Task: estimate the revPBE+D3(BJ) result for a sheet of 1T-SnS₂ (number of layers: 5).
Answer: electron affinity 5.1 eV
As measured, SnS2 (P-3m1) has an electron affinity of 4.2 eV.

Task: estimate the HSEsol result for a (0 0 1)-oriented TiGe₂O₆ surface (space group C2, #5) (d_slab = 5.8 Å).
Answer: electron affinity 4.2 eV

Task: estimate the r2SCAN result for a (1 1 0)-oriented cristobalite-like GeSe₂ surface (space group I-42d, #122) (d_slab = 14.3 Å).
Answer: electron affinity 4.7 eV

Task: estimate the PBEsol result for a (1 1 0)-oriented Sc₃Y₂N₅ surface (space group I4/mmm, #139) (d_slab = 7.0 Å).
Answer: electron affinity 3.1 eV

Q: What does PW91 give for a (0 0 1)-oriented Pb₂P₂S₇ surface (space group C2, #5) (d_slab = 7.3 Å)?
A: The electron affinity is 3.7 eV.

Q: What does LDA give for a (1 1 0)-oriented B2 RbBr surface (d_slab = 11.5 Å)?
A: The electron affinity is 1.8 eV.

Task: estimate the PBEsol result for a (001) film of SnBa₂O₄ (thickness ≈ 13 Å, Sr substituted for the outermost Ba).
Answer: electron affinity 2.0 eV

Q: What does HSE06 give for a (1 1 0)-oriented cubic ZnTe surface (d_slab = 6.4 Å)?
A: The electron affinity is 3.5 eV.
In the lab, ZnTe (zincblende, F-43m) shows an electron affinity of 3.53 eV (300 K).

Task: estimate the HSE06 result for a (0 0 1)-oriented ZnMg₂O₃ surface (space group Immm, #71) (d_slab = 4.5 Å).
Answer: electron affinity 3.0 eV

Task: estimate the PW91 result for a (0 1 0)-oriented marcasite-type FeP₂ surface (d_slab = 16.9 Å) (remark: doubtful).
Answer: electron affinity 5.2 eV

Task: estimate the PBE result for a neutral Te vacancy (site 5 of 6) in a sheet of Bi3SbTe6 (20-atom cell) (remark: doubtful).
Answer: electron affinity 4.2 eV

Task: estimate the PBE+D4 result for a (11-20)-oriented AlGa₂As₃ surface (space group P3m1, #156) (d_slab = 4.1 Å).
Answer: electron affinity 3.5 eV